Computed values

Mg2Pt2SbTe (space group P-4m2, no. 115) was studied in r²SCAN, where its shear modulus equals 39 GPa and its Young's modulus equals 104 GPa.